DFT results

## MgCuAl (Imma), at 20 GPa
GGA-PBEsol results
average DOS within approximately ±0.2 eV of the Fermi level: 0.199 states/eV per atom

## ordered Cd0.75Zn0.25S0.25Te0.75 (R3m), -3% biaxial strain in the (11-20) plane
PET-OMat-S+D3(BJ) (machine-learned potential) results
lowest Γ-point phonon frequency excluding acoustic modes (imaginary reported as negative): 17.52 cm^-1

## Ti6O (P-31m), -2% uniaxial strain along [11-20]
HSE06 results
lowest Γ-point phonon frequency excluding acoustic modes (imaginary reported as negative): 173.2 cm^-1

## CuAgCdGeS3Se (P1)
HSE06 results
formation enthalpy: -0.5 eV/atom

## Cu2ZnCl4 (I-42m)
EV93 results
calculated band-gap energy: 1.9 eV

## TiNb2TaC4 (Pmm2)
OFR2 results
volume per atom: 11 Å³/atom

## Na2Fe2OTe2 (I4/mmm)
GGA-PBEsol results
formation enthalpy: -0.5 eV/atom

## CaGeCl4 (C2/m)
r²SCAN+rVV10 results
formation enthalpy: -1.8 eV/atom

## ZrSnS4 (Cm)
optB88-vdW results
calculated band-gap energy: 1.0 eV

## LiBa4B3N6 (Im-3m)
SCAN results
volume per atom: 17 Å³/atom

## Sr2SnO3F2 (P4/nmm)
SevenNet-l3i5 (machine-learned potential) results
formation enthalpy: -2.8 eV/atom

## Hf2TiSnC4 (P3m1)
mBJ results
m_e*: 0.65 mₑ